DFT results

DFT-PBEsol gives rhombohedral KTlGe2Br6 in R3, #146 an elastic Debye temperature θ_D of 117.8 K.
DFT-PBEsol predicts that SrCa2Cd in P4mm (remark: doubtful) has a ⟨v_F⟩ of 3.319 10⁵ m/s.
DFT-PBEsol predicts that Hf3ZrTi2Au3Cu3 in Cmm2 (-1.2% uniaxial strain along [001]) has a mean atomic volume of 16.8 Å³ per atom.
Stillinger-Weber (force field) gives CdHgSeTe in Pm (-1.6% uniaxial strain along [001]) a min. optical phonon freq. at Γ (imag. as negative) of 46.72 cm^-1.